DFT results

crystal	space group	functional	result
AgWSbO6	P-31c	r2SCAN meta-GGA	E_hull 109 meV/atom; E_coh 4.94 eV atom⁻¹; crystal density 6.97 g/cm^3; ΔEf with SOC -1.547 eV atom⁻¹
CaFe4B4	P42/n	r2SCAN meta-GGA	formation energy -0.26 eV atom⁻¹